{"compound": "Pb3Zn2S3Te2", "space_group": "R3m", "method": "MACE-MPA-0 (machine-learned potential)", "remark": "without LO-TO splitting", "top optical phonon [cm-1]": 232}